DFT results

* otherwise H-covered Si(110), reaction Ge2H6(g) → GeH3* + GeH3* (dissociative adsorption; GeH3 goes to the Si atom and GeH3 to the Ge atom) at two bonded surface atoms (bare Si and bare Ge), 1.25 nm² cell: transition-state theory on RPBE//r2SCAN+rVV10 (remark: r2SCAN+rVV10 missed its lab check on barriers) log10 of the rate of crossing the barrier in s⁻¹ (from the gas at 1 Torr, per free site, 400 °C) -4.4, log10 of the rate of crossing the barrier in s⁻¹ (from the gas at 1 Torr, per free site, 600 °C) -3.0, log10 of the rate of crossing the barrier in s⁻¹ (from the gas at 1 Torr, per free site, 800 °C) -2.1, log10 of the rate of crossing the barrier in s⁻¹ (from the gas at 1 Torr, per free site, 1000 °C) -1.4
* β-phase Si₃N₄ (0001) surface functionalized with OH at 6.0 groups/nm² and NH at 6.0 groups/nm², etch step (*N)2(*NH)Si(OH) + HF(g) → (*N)2SiF(OH)···*NH2 (HF adding across the Si-N back bond (to *NH), with a neighbouring group of the surface as the proton's relay), 1.50 nm² surface cell: transition-state theory on r2SCAN+rVV10 (remark: this method missed its lab check on barriers; the surface is metastable, as it has a lower form) log10 of the rate of crossing the barrier in s⁻¹ (from the gas at 1 Torr, per free site, 25 °C) -7.3, log10 of the rate of crossing the barrier in s⁻¹ (from the gas at 1 Torr, per free site, 250 °C) -3.2, log10 of the rate of crossing the barrier in s⁻¹ (from the gas at 1 Torr, per free site, 600 °C) -1.0, log10 of the rate constant of crossing the barrier in s⁻¹ (from the adsorbed state, 25 °C) -6.5, log10 of the rate constant of crossing the barrier in s⁻¹ (from the adsorbed state, 250 °C) 1.6, log10 of the rate constant of crossing the barrier in s⁻¹ (from the adsorbed state, 600 °C) 5.9
* H-terminated Si(111), reaction Si2H6(g) + H* → Si2H5* + H2(g) (exchange with a surface group; the molecule's Si atom gives one of its own H atoms to the leaving group, and takes the surface's) at a surface Si atom, 1.15 nm² supercell: transition-state theory on rev-vdW-DF2//r2SCAN+rVV10 (remark: not checked against measurements) log10 of the rate of crossing the barrier in s⁻¹ (from the gas at 1 Torr, per free site, 400 °C) -8.9, log10 of the rate of crossing the barrier in s⁻¹ (from the gas at 1 Torr, per free site, 600 °C) -5.7, log10 of the rate of crossing the barrier in s⁻¹ (from the gas at 1 Torr, per free site, 800 °C) -3.7, log10 of the rate of crossing the barrier in s⁻¹ (from the gas at 1 Torr, per free site, 1000 °C) -2.2, log10 of the rate constant of crossing the barrier in s⁻¹ (from the adsorbed state, 400 °C) -0.9, log10 of the rate constant of crossing the barrier in s⁻¹ (from the adsorbed state, 600 °C) 2.5
* amorphous SiO₂ with an OH coverage of 4.1 nm⁻², etch step (*O)3Si(OH) + HF(g) → (*O)2SiF(OH) + *OH (HF breaking the Si-O back bond, with a neighbouring group of the surface as the proton's relay), four-coordinate silicon site, initial bond distances to oxygen 1.59, 1.61, 1.64 and 1.65 Å, 1.45 nm² cell: transition-state theory on ωB97M-V//r2SCAN+rVV10 (remark: r2SCAN+rVV10 missed its lab check on barriers; one patch of a glass that a learned potential made; one site of one small amorphous model; the surface is metastable, as it has a lower form) log10 of the rate of crossing the barrier in s⁻¹ (from the gas at 1 Torr, per free site, 250 °C) -1.4, log10 of the rate of crossing the barrier in s⁻¹ (from the gas at 1 Torr, per free site, 600 °C) 0.0, log10 of the rate constant of crossing the barrier in s⁻¹ (from the adsorbed state, 25 °C) -5.3, log10 of the rate constant of crossing the barrier in s⁻¹ (from the adsorbed state, 250 °C) 2.0, log10 of the rate constant of crossing the barrier in s⁻¹ (from the adsorbed state, 600 °C) 5.8
* otherwise H-covered (0001̄) surface of 4H-SiC, reaction C2H4(g) → C2H4* (addition to dangling bonds; one C atom bonds to each site) at two neighbouring top atoms (bare C and bare C), 0.98 nm² surface cell: transition-state theory on r2SCAN+rVV10 (remark: this method missed its lab check on barriers; a spin crossing wasn't calculated; its electronic state is in doubt) log10 of the rate of crossing the barrier in s⁻¹ (from the gas at 1 Torr, per free site, 1100 °C) 2.9, log10 of the rate of crossing the barrier in s⁻¹ (from the gas at 1 Torr, per free site, 1350 °C) 2.9, log10 of the rate of crossing the barrier in s⁻¹ (from the gas at 1 Torr, per free site, 1600 °C) 3.0
* (111)-oriented germanium in which every top surface atom carries one H atom, etch step (*Ge)3GeF + HF(g) → (*Ge)2GeF2 + *GeH (HF breaking the Ge-Ge back bond), 1.25 nm² surface cell: transition-state theory on HSE06-D3(BJ)//r2SCAN+rVV10 with a ωB97M-V cluster correction (remark: r2SCAN+rVV10 missed its lab check on barriers) log10 of the rate of crossing the barrier in s⁻¹ (from the gas at 1 Torr, per free site, 25 °C) -26.4, log10 of the rate of crossing the barrier in s⁻¹ (from the gas at 1 Torr, per free site, 250 °C) -13.8, log10 of the rate of crossing the barrier in s⁻¹ (from the gas at 1 Torr, per free site, 600 °C) -7.0, log10 of the rate constant of crossing the barrier in s⁻¹ (from the adsorbed state, 25 °C) -22.8, log10 of the rate constant of crossing the barrier in s⁻¹ (from the adsorbed state, 250 °C) -7.7, log10 of the rate constant of crossing the barrier in s⁻¹ (from the adsorbed state, 600 °C) 0.3